- amorphous SiO2 with fluorine, reconstructed, one impact of a neutral 50 eV Ar atom, incident at 30° from the normal, on a line that passes 1.22 Å from F at the top and 0.88 Å from O 3.1 Å below the top, slab at 0 K: r²SCAN molecular dynamics (remark: one trajectory, not a mean; a learned potential made the glass) peak recoil kinetic energy of any single F atom in the slab 3.65 eV